r2SCAN run on CuSi4P3 (space group Cm, #8), V_Cu×, Cu-rich finished: E_form = 1.46 eV
r2SCAN run on Zn2As2O7 (space group P21/c), neutral O vacancy, O-rich finished: E_form = 1.87 eV